{"compound": "orthorhombic C₄HfMo₂Nb", "space_group": "Pmm2", "method": "DFT-LDA", "electronic DOS in a window of about ±0.2 eV centered on the Fermi energy [states/eV per atom]": 0.451}
{"compound": "tetragonal GeHfSe", "space_group": "P4/nmm", "method": "GGA-PBEsol", "compression modulus [GPa]": 123}
{"compound": "trigonal As₂CaMn₂", "space_group": "P3̄m1", "system": "+1% equibiaxial strain in (0001)", "method": "HSE", "remark": "not the ground state; without LO-TO splitting", "top zone-centre optical mode [cm⁻¹]": 215}
{"compound": "tetragonal Ag₂HfLiNaS₄", "space_group": "P4̄2m", "system": "-1% equibiaxial strain in (001)", "method": "GGA-PBEsol", "calculated E_gap [eV]": 1.72}